{"compound": "the aqueous cleavage of the Si-Ge bond of Si(GeH3)(OH)2-GeH3 (a cluster model of SiGe) by HO2⁻ (keeping its O-O bond)", "system": "3 further explicit waters, etchant at 1 mol/L, associative path", "method": "ωB97M-V/SMD//B3LYP-D4", "remark": "this method missed its lab check", "E_elec(PC) rel. to isolated reactants [kJ/mol]": -149.3}
{"compound": "aqueous-phase reaction of NH3 with Si(SiH3)F2-SiH3 (Si cluster model) that breaks the Si-Si bond", "system": "3 further explicit waters, etchant at 1 mol/L, associative path", "method": "ωB97M-V/SMD//B3LYP-D4", "remark": "this method missed its lab check", "E_elec(PC) rel. to isolated reactants [kJ/mol]": -173.2}
{"compound": "aqueous SiH2(OH)-Ge(GeH3)3 + F⁻ reaction (Si–Ge cleavage, SiGe cluster model)", "system": "3 further explicit waters, etchant at 1 mol/L, associative path", "method": "ωB97M-V/SMD//B3LYP-D4", "remark": "this method missed its lab check", "E_elec(PC) rel. to isolated reactants [kJ/mol]": -104.1}
{"compound": "HF2⁻-induced cleavage in water of the Si-Si bond in the SiF-Si dimer of a silicon cluster model (a nine-atom Si(100) cage plus H caps)", "system": "3 further explicit waters, etchant at 1 mol/L, associative path", "method": "ωB97M-V/SMD//B3LYP-D4", "remark": "this method missed its lab check", "E_elec(PC) rel. to isolated reactants [kJ/mol]": -169.2}
{"compound": "aqueous Ge(OH)2F-SiH3 + F⁻ reaction (Ge–Si cleavage, SiGe cluster model)", "system": "3 further explicit waters, etchant at 1 mol/L, associative path", "method": "ωB97M-V/SMD//B3LYP-D4", "remark": "this method missed its lab check", "E_elec(PC) rel. to isolated reactants [kJ/mol]": -93.6}
{"compound": "aqueous cleavage of the Si-O bond of Si(CH2Cl)(OH)2-OSiH3 (a cluster model of a low-k film or a silane's monolayer) by water", "system": "3 further explicit waters, in pure water, associative path", "method": "ωB97M-V/SMD//B3LYP-D4", "remark": "this method missed its lab check", "E_elec(PC) rel. to isolated reactants [kJ/mol]": -25.0}
{"compound": "H3O⁺-assisted cleavage of the Si–N bond of Si(NH2)3-NH2 (a Si3N4 model cluster) by HF in water", "system": "3 further explicit waters, etchant at 1 mol/L, its parts already together, associative path", "method": "ωB97M-V/SMD//B3LYP-D4", "remark": "this method missed its lab check", "E_elec(PC) rel. to isolated reactants [kJ/mol]": -300.4}
{"compound": "aqueous cleavage of the Si-N bond of Si(NH2)3-NHSiH3 (a cluster model of silicon nitride) by water (helped by NH4⁺)", "system": "3 further explicit waters, etchant at 1 mol/L, associative path", "method": "ωB97M-V/SMD//B3LYP-D4", "remark": "this method missed its lab check", "E_elec(PC) rel. to isolated reactants [kJ/mol]": -137.6}
{"compound": "Si–Si bond rupture in aqueous medium with OH⁻ as the etching species (silicon represented by the cluster Si(SiH3)2(OH)–SiH3)", "system": "3 further explicit waters, etchant at 1 mol/L, associative path", "method": "ωB97M-V/SMD//B3LYP-D4", "remark": "this method missed its lab check", "E_elec(PC) rel. to isolated reactants [kJ/mol]": -156.3}
{"compound": "the aqueous cleavage of the Si-Si bond of SiF-Si across the dimer of a nine-atom cage cut from Si(100) and capped with H (a cluster model of silicon) by OH⁻", "system": "3 further explicit waters, etchant at 1 mol/L, associative path", "method": "ωB97M-V/SMD//B3LYP-D4", "remark": "this method missed its lab check", "E_elec(PC) rel. to isolated reactants [kJ/mol]": -173.7}
{"compound": "the aqueous cleavage of the Si-O bond of SiF3-OGe(OH)3 (a cluster model of SiGe's oxide) by water (helped by H3PO4)", "system": "3 further explicit waters, etchant at 1 mol/L, associative path", "method": "ωB97M-V/SMD//B3LYP-D4", "remark": "this method missed its lab check", "E_elec(PC) rel. to isolated reactants [kJ/mol]": -39.4}
{"compound": "Si-Si bond hydrolysis (Si cluster model: SiH(SiH3)2-SiH3, assisting ion: F⁻, solvent: water)", "system": "3 further explicit waters, etchant at 1 mol/L, associative path", "method": "ωB97M-V/SMD//B3LYP-D4", "remark": "this method missed its lab check", "E_elec(PC) rel. to isolated reactants [kJ/mol]": -75.9}
{"compound": "breaking of the In-O bond in a cluster model of In2O3, InF2(H2O)-OIn(OH)2(H2O), on reaction with HF2⁻ in the aqueous phase", "system": "3 further explicit waters, etchant at 1 mol/L, a path on which the metal first binds the new group", "method": "ωB97M-V/SMD//B3LYP-D4", "remark": "this method missed its lab check; includes the metal's uptake of water; the metal may hold too few waters; forms with a further bridge, which can be much lower, were left out", "E_elec(PC) rel. to isolated reactants [kJ/mol]": -150.8}
{"compound": "aqueous cleavage of the B-O bond of B(OH)2-OSi(OH)3 (a cluster model of borosilicate glass) by acetic acid", "system": "3 further explicit waters, etchant at 1 mol/L, associative path", "method": "ωB97M-V/SMD//B3LYP-D4", "remark": "this method missed its lab check", "E_elec(PC) rel. to isolated reactants [kJ/mol]": -23.2}
{"compound": "HF-mediated Ge–O bond breaking with H3O⁺ participation in the oxidized-SiGe model compound Ge(OH)2F-OSiH3 in water", "system": "3 further explicit waters, etchant at 1 mol/L, its parts already together, associative path", "method": "ωB97M-V/SMD//B3LYP-D4", "remark": "this method missed its lab check", "E_elec(PC) rel. to isolated reactants [kJ/mol]": -62.6}
{"compound": "aqueous cleavage of the Si-Si bond of SiH2(OH)-SiH2PH2 (a cluster model of phosphorus-doped silicon) by F⁻", "system": "3 further explicit waters, etchant at 1 mol/L, associative path", "method": "ωB97M-V/SMD//B3LYP-D4", "remark": "this method missed its lab check", "E_elec(PC) rel. to isolated reactants [kJ/mol]": -123.7}
{"compound": "the aqueous oxidation of the Si-Ge bond of SiH2(OH)-GeH3 (a cluster model of SiGe) by H2O2", "system": "3 further explicit waters, etchant at 1 mol/L, multistep oxidation", "method": "ωB97M-V/SMD//B3LYP-D4", "remark": "this method missed its lab check", "E_elec(PC) rel. to isolated reactants [kJ/mol]": -504.5}
{"compound": "Si–N bond scission by N(CH3)4⁺/OH⁻ in water for the Si(NH2)3-NH2 cluster model of silicon nitride", "system": "3 further explicit waters, etchant at 1 mol/L, its parts already together, associative path", "method": "ωB97M-V/SMD//B3LYP-D4", "remark": "this method missed its lab check", "E_elec(PC) rel. to isolated reactants [kJ/mol]": -103.7}
{"compound": "Si–O bond scission in aqueous Si(OSiH3)2F-OSiH3, a molecular model of SiO2, by H2O with the aid of H2SO4", "system": "3 further explicit waters, etchant at 1 mol/L, its parts already together, associative path", "method": "ωB97M-V/SMD//B3LYP-D4", "remark": "this method missed its lab check", "E_elec(PC) rel. to isolated reactants [kJ/mol]": -27.9}
{"compound": "the aqueous cleavage of the Hf-O bond of Hf(OH)3-OHf(OH)3 (a cluster model of HfO2) by HO2⁻ (keeping its O-O bond)", "system": "3 further explicit waters, etchant at 1 mol/L, a path on which the metal first binds the new group", "method": "ωB97M-V/SMD//B3LYP-D4", "remark": "this method missed its lab check; includes the metal's uptake of water; the metal may hold too few waters; forms with a further bridge, which can be much lower, were left out", "E_elec(PC) rel. to isolated reactants [kJ/mol]": -168.6}
{"compound": "H3PO4-promoted Si–N hydrolysis of the silicon nitride model cluster Si(NH2)3-NHSiH3 in water", "system": "3 further explicit waters, etchant at 1 mol/L, associative path", "method": "ωB97M-V/SMD//B3LYP-D4", "remark": "this method missed its lab check", "E_elec(PC) rel. to isolated reactants [kJ/mol]": -207.3}
{"compound": "water attack on cluster-modeled SiGe (SiH2F-GeH3) with Si-Ge bond rupture in aqueous solution", "system": "3 further explicit waters, in pure water, associative path", "method": "ωB97M-V/SMD//B3LYP-D4", "remark": "this method missed its lab check", "E_elec(PC) rel. to isolated reactants [kJ/mol]": -110.1}
{"compound": "aqueous cleavage of the Ge-O bond of Ge(GeH3)3-OH (a cluster model of germanium) by HF2⁻", "system": "3 further explicit waters, etchant at 1 mol/L, associative path", "method": "ωB97M-V/SMD//B3LYP-D4", "remark": "this method missed its lab check", "E_elec(PC) rel. to isolated reactants [kJ/mol]": -58.0}
{"compound": "water attack on cluster-modeled SiO2 (SiF3-OSiH3) with Si-O bond rupture in aqueous solution", "system": "3 further explicit waters, in pure water, associative path", "method": "ωB97M-V/SMD//B3LYP-D4", "remark": "this method missed its lab check", "E_elec(PC) rel. to isolated reactants [kJ/mol]": -34.7}
{"compound": "the aqueous cleavage of the Si-H bond of SiH2(SiH3)-H (a cluster model of silicon) by OH⁻", "system": "3 further explicit waters, etchant at 1 mol/L, associative path", "method": "ωB97M-V/SMD//B3LYP-D4", "remark": "this method missed its lab check", "E_elec(PC) rel. to isolated reactants [kJ/mol]": -91.4}
{"compound": "Si-Si bond scission by HF2⁻(aq) in Si(OSiH3)3-SiH3 (a molecular model of Si under native oxide)", "system": "3 further explicit waters, etchant at 1 mol/L, associative path", "method": "ωB97M-V/SMD//B3LYP-D4", "remark": "this method missed its lab check", "E_elec(PC) rel. to isolated reactants [kJ/mol]": -186.3}
{"compound": "aqueous-phase Si–H bond breaking induced by the OH⁻ ion in the Si native-oxide model cluster Si(OSiH3)3–H", "system": "3 further explicit waters, etchant at 1 mol/L, associative path", "method": "ωB97M-V/SMD//B3LYP-D4", "remark": "this method missed its lab check", "E_elec(PC) rel. to isolated reactants [kJ/mol]": -149.6}
{"compound": "reaction of HF with Si(SiH3)2(OH)–GeH3 (model compound for SiGe) that cleaves the Si–Ge linkage in aqueous solution", "system": "3 further explicit waters, etchant at 1 mol/L, associative path", "method": "ωB97M-V/SMD//B3LYP-D4", "remark": "this method missed its lab check", "E_elec(PC) rel. to isolated reactants [kJ/mol]": -114.0}
{"compound": "aqueous reaction of the OH⁻ ion with SiF3-OB(OH)2 (a model cluster for borosilicate glass) that breaks the Si–O bond", "system": "3 further explicit waters, etchant at 1 mol/L, associative path", "method": "ωB97M-V/SMD//B3LYP-D4", "remark": "this method missed its lab check", "E_elec(PC) rel. to isolated reactants [kJ/mol]": -166.0}
{"compound": "reaction of HF with Al(OH)2(H2O)–SbH2 (model compound for AlSb) that cleaves the Al–Sb linkage in aqueous solution", "system": "3 further explicit waters, etchant at 1 mol/L, a path on which the metal first binds the new group", "method": "ωB97M-V/SMD//B3LYP-D4", "remark": "this method missed its lab check; includes the metal's uptake of water; the metal may hold too few waters", "E_elec(PC) rel. to isolated reactants [kJ/mol]": -165.3}
{"compound": "aqueous reaction of HCl with Ti(OH)3-NH2 (a model cluster for the oxidised surface of titanium nitride) that breaks the Ti–N bond", "system": "3 further explicit waters, etchant at 1 mol/L, its parts already together, a path on which the metal first binds the new group", "method": "ωB97M-V/SMD//B3LYP-D4", "remark": "this method missed its lab check; includes the metal's uptake of water; the metal may hold too few waters", "E_elec(PC) rel. to isolated reactants [kJ/mol]": -98.0}
{"compound": "the aqueous cleavage of the Si-Si bond of Si(OSiH3)(SiH3)2-SiH3 (a cluster model of silicon under its native oxide) by OH⁻", "system": "3 further explicit waters, etchant at 1 mol/L, associative path", "method": "ωB97M-V/SMD//B3LYP-D4", "remark": "this method missed its lab check", "E_elec(PC) rel. to isolated reactants [kJ/mol]": -160.9}